DFT results

compound & system & functional & remark & result \\
\hline
glassy O$_{66.67}$Hf$_{16.67}$Si$_{16.67}$ & nickel-on-silicon substitution & HSE06 hybrid DFT & this method failed its lab check; a learned potential made the glass & site-to-site standard deviation of the ε(0/-1) transition level relative to the valence band maximum 0.30 eV; site-to-site standard deviation of the ε(-1/-2) transition level relative to the valence band maximum 0.50 eV; site-to-site standard deviation of the ε(-2/-3) transition level relative to the valence band maximum 0.56 eV \\
glassy O$_{66.67}$Ti$_{33.33}$ & nickel-on-titanium substitution & HSE06 hybrid DFT & this method failed its lab check; a learned potential made the glass; the carrier often lies away from the defect & site-to-site standard deviation of the ε(-2/-3) transition level relative to the valence band maximum 0.08 eV \\
amorphous SiO2 & Ni on Si's site & HSE06 hybrid DFT & this method failed its lab check; a learned potential made the glass; HSE06 spreads holes too much in silica & site-to-site standard deviation of the ε(+1/0) transition level relative to the valence band maximum 0.41 eV \\
glassy O$_{45.45}$Si$_{36.36}$N$_{18.18}$ & hydrogen-on-nitrogen substitution & HSE06 hybrid DFT & this method failed its lab check in oxides; a learned potential made the glass; HSE06 spreads holes too much in silica; the carrier often lies away from the defect & site-to-site standard deviation of the ε(0/-1) transition level relative to the valence band maximum 0.53 eV \\
amorphous ZrO2 & La on Zr's site & HSE06 hybrid DFT & this method failed its lab check; a learned potential made the glass & site-to-site standard deviation of the ε(0/-1) transition level relative to the valence band maximum 0.24 eV \\
amorphous Si3N4 & Os on Si's site & HSE06 hybrid DFT & this method failed its lab check in oxides; a learned potential made the glass & site-to-site standard deviation of the ε(+1/0) transition level relative to the valence band maximum 0.35 eV; site-to-site standard deviation of the ε(0/-1) transition level relative to the valence band maximum 0.62 eV; site-to-site standard deviation of the ε(-1/-2) transition level relative to the valence band maximum 0.50 eV; site-to-site standard deviation of the ε(0/-2) transition level relative to the valence band maximum 0.50 eV \\
glassy O$_{66.67}$Sn$_{33.33}$ & manganese-on-tin substitution & HSE06 hybrid DFT & this method failed its lab check; a learned potential made the glass & site-to-site standard deviation of the ε(0/-1) transition level relative to the valence band maximum 0.32 eV \\
amorphous HfO2 & S on O's site & HSE06 hybrid DFT & this method failed its lab check; a learned potential made the glass & site-to-site standard deviation of the ε(+2/+1) transition level relative to the valence band maximum 0.61 eV; site-to-site standard deviation of the ε(+2/0) transition level relative to the valence band maximum 0.43 eV \\
glassy O$_{62.5}$Al$_{25}$Hf$_{12.5}$ & copper-on-aluminum substitution & HSE06 hybrid DFT & this method failed its lab check; a learned potential made the glass; the carrier often lies away from the defect & site-to-site standard deviation of the ε(+1/0) transition level relative to the valence band maximum 0.16 eV; site-to-site standard deviation of the ε(+1/-1) transition level relative to the valence band maximum 0.22 eV \\
glassy Al$_{42.86}$O$_{42.86}$N$_{14.29}$ & nitrogen on the oxygen site & HSE06 hybrid DFT & this method failed its lab check in oxides; a learned potential made the glass & site-to-site standard deviation of the ε(0/-1) transition level relative to the valence band maximum 0.24 eV \\
glassy O$_{71.43}$Ta$_{28.57}$ & nickel-on-tantalum substitution & HSE06 hybrid DFT & this method failed its lab check; a learned potential made the glass; the carrier often lies away from the defect; often metastable & site-to-site standard deviation of the ε(-3/-4) transition level relative to the valence band maximum 0.35 eV \\
glassy O$_{60}$In$_{40}$ & nickel in an interstitial position & HSE06 hybrid DFT & this method failed its lab check; a learned potential made the glass; the carrier often lies away from the defect & site-to-site standard deviation of the ε(+4/+3) transition level relative to the valence band maximum 0.66 eV; site-to-site standard deviation of the ε(+4/+2) transition level relative to the valence band maximum 0.29 eV \\
glassy O$_{75}$W$_{25}$ & chromium-on-tungsten substitution & HSE06 hybrid DFT & this method failed its lab check; a learned potential made the glass & site-to-site standard deviation of the ε(-2/-3) transition level relative to the valence band maximum 0.88 eV \\
InGaZnO4 glass & phosphorus replacing gallium & HSE06 hybrid DFT & this method failed its lab check; a learned potential made the glass; only 2 of 6 sites gave a value & site-to-site standard deviation of the ε(+1/0) transition level relative to the valence band maximum 0.23 eV \\
glassy O$_{60}$Al$_{40}$ & chromium-on-aluminum substitution & HSE06 hybrid DFT & this method failed its lab check; a learned potential made the glass; often metastable & site-to-site standard deviation of the ε(+3/+2) transition level relative to the valence band maximum 0.49 eV \\
amorphous La2Si2O7 & interstitial Cu & HSE06 hybrid DFT & this method failed its lab check; a learned potential made the glass & site-to-site standard deviation of the ε(+2/+1) transition level relative to the valence band maximum 0.38 eV; site-to-site standard deviation of the ε(+1/0) transition level relative to the valence band maximum 0.22 eV; site-to-site standard deviation of the ε(0/-1) transition level relative to the valence band maximum 0.44 eV; site-to-site standard deviation of the ε(+1/-1) transition level relative to the valence band maximum 0.24 eV \\